Computed values

Crystal & Space group & Case & Method & Remark & ²⁷Al isotropic hyperfine coupling constant [MHz] & b(²⁷Al) = (A$_{∥}$ − A$_{iso}$)/2 [MHz] \\
\hline
wurtzite AlN & P63mc & Li on Al's site, charge -1, spin 1/2, about C3v symmetry, nucleus: Al with 4 N at 1.89 to 1.91 Å, 2.83 Å from the atom with the most spin & r2SCAN on HSE06 geometries & the isotropic part lacks core polarization & 5.34 & 0.35 \\